Simulation summary

GeBi2Te4, sheet; LDA; CBM effective mass 0.10 m₀
SnSi4CGe4 in Cm; PET-MAD-S 1.6 (machine-learned potential); minimum optical phonon frequency ω_min at the Γ point (imaginary modes negative) 74.58 cm-1
PdSeS in No. 14; rev-vdW-DF2; average volume per atom 20.0 Å³ per atom
3C-silicon carbide; r2SCAN; v_L (polycrystal) 12.45 km s⁻¹; polycrystalline transverse sound velocity 7.963 km s⁻¹; elastic Debye temperature θ_D 1196 K; vs lab value: longitudinal speed of sound = 11.2 km/s (cubic), Debye temperature = 1200 K (3C, 300 K); SiC (P63mc): transverse speed of sound = 7.62 km/s (ceramic, pressureless sintered Regular Hexoloy, residual porosity, density 3.152 g/cm3, ultrasonic)
Pb2B2O5 in P-1; mBJ (remark: doubtful); hole effective mass m_h* harmonically averaged over directions 2.977 m₀
Ga8P3As5 in No. 38; r2SCAN; computed min. direct gap 1.401 eV
In3PAs2 in No. 156; PET-OMAD-S (machine-learned potential); elastic stiffness coefficient c44 22.61 GPa; Poisson's ratio (Hill) 0.297; empirical-model Hv 3.986 GPa; v_L (polycrystal) 4.138 km s⁻¹; polycrystalline transverse sound velocity 2.225 km s⁻¹; elastic Debye temperature θ_D 245.7 K
RbAgO in No. 129; HSE06; computed min. direct gap 1.897 eV
VWC2 in No. 187, applied [1-100]–[0001] shear of +6.75%; PBEsol; electronic density of states at the Fermi level N(E_F) 0.537 states/eV per atom; average electron speed at the Fermi level 4.652 10⁵ m/s; strain energy E_s 21.09 meV/atom; shear stress τ 8.794 GPa
TiIn in No. 123, uniaxial strain ∥ [100]: -0.75%; WC; DOS near E_F (about ±0.2 eV) 0.792 states/eV per atom; average electron speed at the Fermi level 3.692 10⁵ m/s
Al3GaO6 in No. 146, at 4 GPa; PBEsol (remark: without LO-TO splitting); highest Γ-point phonon frequency 735 cm-1
Sr2TiSnO6 in No. 123; PBEsol; lattice constant a 5.622 angstrom; c 3.994 angstrom; density 5.759 g/cm^3; average nearest-neighbor distance 2.130 angstrom; smallest first-neighbour distance of oxygen 1.937 angstrom; maximum first-shell bond length around oxygen 2.039 angstrom